Simulation summary

Formula; System; Method; Remark; avg. NN bond length at the Se atom [Å]; Minimum nearest-neighbor bond length d_min of Se [Å]; d_max(Se–NN) [Å]; Se off-centering distance [Å]; Mean NN distance dNN of the replaced atom (undoped host) [Å]; Direction-averaged linear strain of the lattice at zero stress [%]
4H-SiC (P63mc) doped with 7.6×10²⁰ cm⁻³ Se (1.56% of the Si sublattice); periodic array of neutral dopants, site beside 4 C (quasi-cubic), at the undoped r2SCAN lattice, site symmetry 3m; DFT-r2SCAN; "not checked against measurements; another form is close in energy, and other methods may prefer it"; 2.098; 2.046; 2.115; 0.01; 1.885; 0.234